formula  symmetry  system  functional  result
Ta2Rh3Pd3  Pmmm  -  r2SCAN  theoretical density 13.89 g/cc; ΔE vs. competing phases 23 meV/atom; cohesive energy 6.08 eV/atom; Fermi-level density of states 0.46 per eV per atom
ZrTe5  Cmcm  (041) surface  rev-vdW-DF2  surface energy 0.24 J m-2
Tc3Pd  P6_3/mmc  -  r2SCAN  shear modulus G 158 GPa; E 398 GPa
Pb4SnTe5  I4/mmm  -  r²SCAN+rVV10  volume per atom 33.7 A^3/atom